{"formula": "NbOI2-type monolayer of NbOClBr (Cl above, Br below)", "case": "polar input structure, geometry optimized", "xc": "r2SCAN meta-GGA", "remark": "not checked against measurements", "cation effective charge over the full polar displacement [e]": 9.7}
{"formula": "monolayer SnGeSSe adopting the SnS structure, with Ge and S located above Sn and Se", "case": "polar input structure, geometry optimized", "xc": "GGA-PBEsol", "remark": "not checked against measurements", "cation effective charge over the full polar displacement [e]": 4.5}